Calculated properties

1. HF-induced splitting of VO(OH)<sub>2</sub>-OVO(OH)<sub>2</sub> (V<sub>2</sub>O<sub>5</sub> model cluster) at its V–O bond under aqueous conditions, extra explicit waters: 3, etchant: 1 M, path: new group binds to the metal first: ωB97M-V/C-PCM//B3LYP-D4 (remark: this method missed its lab check; the metal has fewer neighbors than in many solids, so may react far more easily than its film; the metal may hold too few waters; ωB97M-V's barriers on metals are below measured ones; forms with a further bridge, which can be much lower, were left out) largest free energy barrier at 25 °C measured from the reactants or any preceding minimum 73.7 kJ/mol, common logarithm of the transition-state theory (TST) rate per bond per second in 1 molar etchant at 25 °C -0.1
2. H/Ge(110) at 1 ML coverage (one H atop each surface Ge), band of the Ge-H stretch of GeH bonded to three Ge (12 modes per cell), 1.4 nm² per periodic cell: r²SCAN+rVV10 harmonic wavenumber of the lowest mode in the band 2042 cm⁻¹, max. harmonic freq. in the band 2065 cm⁻¹
3. a-InGaZnO<sub>4</sub> (cooling rate 3 K/ps), O atom (neighbours Ga at 1.82 Å (which has 3 O), Ga at 1.89 Å (4 O), Zn at 2.18 Å (4 O); 2.22 Å from the defect) at an O vacancy holding one H (charge 0; as H on metal; the missing O was bonded to 1 In, 1 Ga and 1 Zn; nearest metals Zn at 1.7 Å, In at 2.0 Å, Ga at 2.4 Å, Ga at 3.4 Å and Ga at 3.6 Å): HSE06 on r²SCAN geometries (remark: not checked against measurements; a learned potential made the glass; this form is never the stable one in HSE06) ¹⁷O Fermi contact term -31.9 MHz, principal ¹⁷O HFCC (smallest in magnitude) -16.0 MHz, ¹⁷O hyperfine coupling A<sub>yy</sub> (intermediate-magnitude principal value) -16.7 MHz, principal ¹⁷O hyperfine coupling constant of largest magnitude -63.0 MHz
4. amorphous phase of In-Ga-Zn-O with 3:1:1 cation stoichiometry, O atom (bonded to 3 In and 1 Ga; 3.09 Å from the defect) at an O vacancy holding one H (charge +1; as H on metal; the missing O was bonded to 3 In; nearest metals In at 2.1 Å, In at 2.1 Å, In at 2.1 Å, Ga at 3.5 Å and In at 3.8 Å): LAK on r²SCAN geometries (remark: such values missed their lab check; a learned potential made the glass) ¹⁷O NMR quadrupolar coupling parameter C_Q -1.78 MHz
5. H-terminated Si(100)-(2×1), one H per surface dimer atom, reaction Si-H* + MoOF4 → Si-F* + MoHOF3, in-plane cell area 1.18 nm²: r²SCAN+rVV10 Si–F separation at the saddle point for the bond that forms 1.93 Å, Mo–H separation at the saddle point for the bond that forms 1.94 Å, Si–H separation at the saddle point for the bond that breaks 1.60 Å, Mo–F separation at the saddle point for the bond that breaks 2.15 Å, TS imaginary frequency (lower bound) 68 cm⁻¹, ΔZPE‡ relative to the separated reactants -0.01 eV
6. loss of Cl from Al(N(CH<sub>3</sub>)<sub>2</sub>)2Cl* to form Al(N(CH<sub>3</sub>)<sub>2</sub>)2* + Cl* on the CoAl(110) facet with a mixed aluminum–cobalt top layer: rev-vdW-DF2 (remark: this method puts whole depositions too far uphill) ΔE<sub>rxn</sub> (species adsorbed separately) 0.03 eV
7. isolated neutral Sc–Au diatomic system, spin treatment: unrestricted, state: lowest found: scalar-relativistic r²SCAN number of excess majority-spin electrons at a distance of 2.2 Å 2
8. monoclinic HfO<sub>2</sub> (P2<sub>1</sub>/c), cobalt in an interstitial position, net spin moment: 0 μB for charge -1, 1 μB for charge -2: HISS (remark: a lower electronic state was found; one charge is never the lowest (negative U); the host also self-traps holes; such values missed their lab check) E<sub>em</sub>^vert (h⁺ capture, initial q = -2) 3.20 eV
9. monoclinic ZrO2 (P21/c), In on Zr's site, charge -1, no free-carrier scattering, 1e20 defects/cm³: r²SCAN + T-matrix and Boltzmann transport (remark: this method missed its lab check on dopants that give free carriers; the defect's scattering is probably a little low; the host's anharmonic force constants fit less well than usual) average inverse phonon lifetime due to defects at 1.5 THz 0.78 ns⁻¹, average inverse phonon lifetime due to defects at 2 THz 2.6 ns⁻¹, average inverse phonon lifetime due to defects at 3 THz 23 ns⁻¹, average inverse phonon lifetime due to defects at 4 THz 44 ns⁻¹, average inverse phonon lifetime due to defects at 6 THz 38 ns⁻¹, average inverse phonon lifetime due to defects at 8 THz 58 ns⁻¹
10. polar orthorhombic (Pca21) ZrO2 with S on 6.25% of the anion sites, at zero stress, Zr<sub>32</sub>O<sub>60</sub>S<sub>4</sub> supercell without domain walls, tensor axes: 1 long axis, 3 along P (P = 0 in fluorite): r²SCAN+rVV10 e33 (clamped-ion) 0.51 C/m², e33^int -2.25 C/m², clamped-ion elastic constant C33 377 GPa
11. Si4O5N2 on Si(001), O atom (bonded to 2 Si at 1.62 to 1.67 Å with an angle of 129°; 1.9 Å from the defect's centre; 5.2 Å into the amorphous Si4O5N2 from the interface) at a Si dangling bond (backed by two N and one O) with added F (charge 0; 4.1 Å into the amorphous Si4O5N2 from the interface) in a stack: r²SCAN ΔSCF on HSE06 geometries (remark: atoms' shifts narrowly missed their lab check; one small model of the interface) O 1s CLS vs. the same atom with the defect absent 0.30 eV
12. amorphous SiO2 with 4.1 OH per nm², (dimethylamino)dimethyl(3,3,3-trifluoropropyl)silane adsorbed, 1.45 nm² cell: HSE06-D3(BJ)//r²SCAN+rVV10 (remark: not checked against measurements; one patch of a glass that a learned potential made; the slab has a lower form) E<sub>ads</sub> of the molecule (negative = bound) -1.23 eV
13. gas-phase dissociative ionization e⁻ + InMe(NH3) → In(NH3)⁺ + CH3 + 2 e⁻: ωB97M-V//ωB97X-D3(BJ) (remark: not checked against measurements) thermodynamic threshold energy at 0 K 7.21 eV
14. amorphous SiO2 with one OH group to six Si (modelled as Si36O75H6), one CO molecule, at one cell's bottleneck, centred 2.35 Å from the nearest atom of the undisturbed glass, closest contact C to O 2.55 Å: r²SCAN on r²SCAN+rVV10 geometries (remark: not checked against measurements; the glass is a bond-switching model; one of the path's saddles is unconfirmed, so the barrier may be too low) percolation barrier for permeation through the glass, measured from the free gas 0.50 eV, diffusion barrier (highest point on the lowest-barrier path through the glass, relative to the lowest-energy site) 0.63 eV
15. initially bare TiN(100), after replacing 5.6 N per nm² by 3 F each, 0.71 nm² cell: r²SCAN+rVV10 (remark: a rebuilt layer, which a real surface needn't reach) mean QTAIM (Bader) atomic charge of added F bonded to 3 Ti -0.79 e, d_F-Ti (avg.), added F bound to 3 Ti 2.147 Å
16. CH2CHCHCH2 adsorbed on Mo(110): r²SCAN+rVV10//rev-vdW-DF2 (remark: the same calculation in rev-vdW-DF2 missed its lab check) binding energy to the surface (negative if bound) -3.27 eV, E<sub>f</sub> (vs. CH<sub>4</sub>(g), H<sub>2</sub>(g)) 2.08 eV
17. the gas-phase dissociative electron attachment e⁻ + WO2(OiPr)2 → WO2(OiPr) + OiPr⁻: PBE0-D3(BJ)//ωB97X-D3(BJ) (remark: not checked against measurements) thermodynamic threshold energy at 0 K 3.04 eV
18. amorphous In-Ga-Zn oxide (In:Ga:Zn = 1:1:2), O atom (neighbours Ga at 1.85 Å (which has 4 O), Zn at 1.89 Å (4 O), In at 2.10 Å (4 O); 3.13 Å from the defect) at an O vacancy (charge +1; the missing O was bonded to 1 In, 1 Ga and 1 Zn; nearest metals Ga at 1.6 Å, In at 2.0 Å, Zn at 2.4 Å, Zn at 3.2 Å and Zn at 3.3 Å): DFT-r2SCAN (remark: not checked against measurements; a learned potential made the glass; this form is never the stable one in HSE06) ¹⁷O Fermi contact term -41.6 MHz, principal ¹⁷O HFCC (smallest in magnitude) -32.3 MHz, ¹⁷O hyperfine coupling A<sub>yy</sub> (intermediate-magnitude principal value) -32.6 MHz, principal ¹⁷O hyperfine coupling constant of largest magnitude -60.0 MHz
19. alpha-Al2O3 (R-3c), C on O's site, charge +1, spin 1/2, about C1 symmetry, nucleus: O with 4 Al at 1.83 to 1.99 Å, 2.51 Å from the atom with the most spin: DFT-HSE06 (remark: this charge is never the stable one) isotropic hyperfine parameter a for ¹⁷O -22.1 MHz, anisotropic part b of the ¹⁷O hyperfine interaction (A∥ = a<sub>iso</sub> + 2b) -10.0 MHz, ¹⁷O NQCC 2.50 MHz, electric field gradient asymmetry parameter 0.26, local spin population from Voronoi analysis 0.058 electrons, PAW-sphere s spin population of the atom 0.003 electrons
20. the fifth transition state in the aqueous cleavage of the Ge-Si bond of Ge(SiH3)F2-SiH3 (a cluster model of SiGe) by HF2⁻, 3 further explicit waters, etchant at 1 mol/L, associative path; at this point: 2 H transfers: B3LYP-D4/C-PCM internuclear distance of the scissile Ge–Si bond to the leaving group 4.950 Å, magnitude of the unstable-mode frequency 593 cm⁻¹
21. NH2 adsorbed on Ru(0001) precovered with 2.0 CH2CHCHCH2 per nm², 1.02 nm² cell: rev-vdW-DF2 Bader charge on the adsorbate (net) -0.37 e, adsorbate-induced work function change -0.23 eV, highest harmonic wavenumber of the adsorbate 3400 cm⁻¹
22. otherwise H-terminated 4H-SiC(0001) with bilayer steps, reaction SiH2(g) → SiH2* (addition to dangling bonds; one Si atom bonds to the bare site) at a bare C atom at a step's edge, adjacent C-H group, surface supercell of 2.62 nm²: rev-vdW-DF2//r²SCAN+rVV10 (remark: not checked against measurements; a structure isn't fully relaxed) reaction energy relative to the separated reactants -3.00 eV
23. cyclo[C(CH<sub>2</sub>CH<sub>3</sub>)(O)CHCCHCH](ads) → CH<sub>3</sub>CH<sub>2</sub>C(O)CHCCHCH(ads) on Ir(211): harmonic transition-state theory on r²SCAN+rVV10//rev-vdW-DF2 (remark: the same calculation in rev-vdW-DF2 missed its lab check on barriers) log10 of the forward rate constant in s⁻¹ at 200 °C 5.0, log10 of the forward rate constant in s⁻¹ at 300 °C 6.5, log10 of the forward rate constant in s⁻¹ at 400 °C 7.6, log10 of the reverse rate constant in s⁻¹ at 300 °C -4.1
24. clean Co(0001) surface versus an a-SiO<sub>2</sub> surface with 4.1 OH groups per nm², initial uptake of MoCl5 after the inhibitor (dimethylamino)trimethylsilane (100 Pa; a layer with a one-molecule gap in each cell wherever it stays), precursor partial pressure 10 Pa: transition-state theory on r²SCAN+rVV10 (no better than guessing on published processes) (remark: this method missed its lab check on sticking probabilities; first steps on ideal surfaces, not a film's selectivity; one patch of a glass that a learned potential made; the slab has a lower form; this approach missed its lab check on selectivity; uptake on Co(0001) is rough) decadic logarithm of the uptake rate ratio r(Co(0001))/r(SiO<sub>2</sub>) at 250 °C 6.2
25. aqueous reaction Si(NH<sub>2</sub>)(OH)<sub>2</sub>-NH<sub>2</sub> + HF + H<sub>3</sub>O⁺ (Si–N cleavage, silicon nitride cluster model), microsolvated by 3 additional H2O, c(preassociated etchant) = 1 mol/L, associative path: ωB97M-V/C-PCM//B3LYP-D4 (remark: this method missed its lab check) complexation free energy at 25 °C (reactant complex minus separated reactants) -28.1 kJ/mol, free energy of the Si–O bond-forming transition state TS1 relative to the isolated reactants at 25 °C -21.0 kJ/mol, Gibbs free energy of the first intermediate (adduct) relative to the separated reactants at 25 °C -45.2 kJ/mol, Gibbs free energy change from the isolated reactants to the second transition state (involving 2 H transfers) at 25 °C -31.0 kJ/mol, ΔG of the second intermediate vs. separated reactants (adduct, 25 °C) -94.8 kJ/mol, free energy of TS3 with respect to the isolated reactants at 25 °C for Si–F bond formation with 3 hydrogen transfers -52.4 kJ/mol
26. CH<sub>3</sub>C(CH<sub>3</sub>)O adsorbed on the Al-terminated (110) surface of γ-TiAl: detailed balance with unit sticking on rev-vdW-DF2 (remark: this method missed its lab check on binding energies) log10(k<sub>des</sub>/s⁻¹) at 200 °C 2.5, log10(k<sub>des</sub>/s⁻¹) at 300 °C 5.3, log10(k<sub>des</sub>/s⁻¹) at 400 °C 7.2
27. the gas-phase reaction Ga(iPr-amd)3 + H2O → Ga(OH)(iPr-amd)2 + HiPr-amd, iPr-amd: N,N'-diisopropylacetamidinato: ωB97M(2)//PBE0-D3(BJ) (remark: not checked against measurements; the barrier from the reactants' complex may be much higher) apparent enthalpy barrier of the single step at 298 K, relative to infinitely separated reactants 31.4 kJ/mol
28. surface step CH<sub>2</sub>C* ⟶ CH<sub>2</sub>* + C* on the silicon-terminated (112) facet of tetragonal MoSi<sub>2</sub>: RPBE//rev-vdW-DF2 (remark: not checked against measurements; the surface itself rearranges) ΔE<sub>rxn</sub> (species adsorbed separately) 0.80 eV
29. gas-phase reaction SiCl3(CH2CH2CH3) + Si(OH)2(OSiH3)2 → Si(OH)(OSiH3)2(OSiCl2(CH2CH2CH3)) + HCl, second reactant: a molecular model of a geminal silanol; surface modeled: silica: r²SCAN-D4//ωB97X-D3(BJ) (remark: not checked against measurements; part of the path wasn't followed, so the barrier may be higher) activation enthalpy ΔH‡ at 298 K for the singlet pathway from isolated reactants 47.6 kJ/mol
30. tetragonal (P42/nmc) ZrO2 with Si on 3.12% of the cation sites, stress-free, one quasi-random Zr31SiO64 cell: DFT-r2SCAN (remark: the same calculation in r2SCAN+rVV10 missed its lab check) energy referenced to the polar Pca21 structure -14.7 meV per formula unit
31. amorphous Si3N4 with 4.3 NH2 and 4.3 NH per nm², reaction [C5H9O2]* + Ru(tmm)(CO)3 → [C5H9O2]Ru(tmm)(CO)2* + CO (Ru(tmm)(CO)3 = tricarbonyl(trimethylenemethane)ruthenium) at a full inhibitor layer of pivalic acid (bound by tBuCOOH + NH2* → C5H9O2* + NH3; 3.4 per nm²), less one molecule per cell,, 1.16 nm² cell, gas at 10 Pa: transition-state theory on HSE06-D3(BJ)//r²SCAN+rVV10 (remark: not checked against measurements; its edge-sharing tetrahedra may be unusually reactive; one patch of a glass that a learned potential made; the slab has a lower form; with estimated vibrations) log10 of the site-normalised net rate (s⁻¹) at 150 °C, parallel reactions not considered -15.0, log10 of the site-normalised net rate (s⁻¹) at 250 °C, parallel reactions not considered -12.2, log10 of the site-normalised net rate (s⁻¹) at 350 °C, parallel reactions not considered -10.2
32. gaseous HfCl3I⁺, doublet, cation of: trichloroiodohafnium: ωB97X-D3(BJ) zero-point vibrational energy 0.111 eV, minimum harmonic frequency ω<sub>min</sub> 31 cm⁻¹, maximum harmonic vibrational wavenumber 442 cm⁻¹